First-principles data

Calculations on SrZr4(PO4)6 in R-3 with r²SCAN yield an elastic constant C15 of -1.5 GPa. Calculations on tetragonal NbIr₂ in I4₁/amd, #141 with r²SCAN yield an elastic constant C11 of 487 GPa, an elastic constant C12 of 239 GPa, an elastic constant C13 of 212 GPa, an elastic constant C33 of 483 GPa, an elastic constant C44 of 144 GPa and an elastic constant C66 of 190 GPa.